Calculated properties

Compound & Space group & Case & Theory & Result \\
\hline
HfTi$_{3}$C$_{3}$N & R3m, no. 160 & Na$_{\mathrm{Hf}}$, 1 out of 4 & r2SCAN meta-GGA & a 3.098 Å; lattice parameter c 30.50 Å; average distance from the dopant site to its 6 nearest neighbors 2.318 Å; ΔV$_{atom}$/V$_{atom}$ -0.263 % \\
La$_{2}$Cu$_{2}$O$_{5}$ & Pbam, no. 55 & In$_{\mathrm{Cu}}$, 1 out of 8 & r2SCAN meta-GGA & a 5.561 Å; lattice parameter b 10.47 Å; lattice parameter c 3.923 Å; average distance from the dopant site to its 4 nearest neighbors 2.075 Å; ΔV$_{atom}$/V$_{atom}$ 2.644 % \\
Ni$_{3}$AuO & Pm-3m, no. 221 & N$_{\mathrm{O}}$, 1 out of 7 & r2SCAN meta-GGA & a 3.828 Å; average distance from the dopant site to its 6 nearest neighbors 1.851 Å; ΔV$_{atom}$/V$_{atom}$ -0.284 % \\
stannite-type Cu$_{2}$HgGeS$_{4}$ & - & Bi$_{\mathrm{S}}$, 1 out of 16 & r2SCAN meta-GGA & a 5.543 Å; lattice parameter c 10.67 Å; average distance from the dopant site to its 4 nearest neighbors 2.666 Å; ΔV$_{atom}$/V$_{atom}$ 2.889 % \\